DFT results

compound; system; theory; remark; core-level C 1s binding energy (from the vacuum level of the adsorbate-free surface, calibrated to one measured line) [eV]
dried amorphous SiO2, with strained, exposed Si and 1.4 free OH per nm²; "C atom (bonded to 3 H and N; one of 2 alike) of intact adsorbed SiMe3(NMe2), coverage 0.69 per nm²"; PBEsol ΔSCF on r2SCAN+rVV10 geometries; "its lab check passed, but had no case like this; one small patch, and a learned potential made the glass; the surface is metastable, as it has a lower form"; 291.85